Calculated properties

Calculations on RbCuO2 (No. 63) (at 300 K) with r2SCAN meta-GGA yield an a-axis lattice thermal conductivity of 1.6 W/m·K, a κ_lat (b axis) of 2.2 W/m·K and a κL along c of 12 W/m·K.
With r2SCAN+U, we obtain for GdFeO3-type TmVO3 (at 300 K) an a-axis lattice thermal conductivity of 6.7 W/m·K, a κ_lat (b axis) of 5.6 W/m·K and a κL along c of 6.0 W/m·K.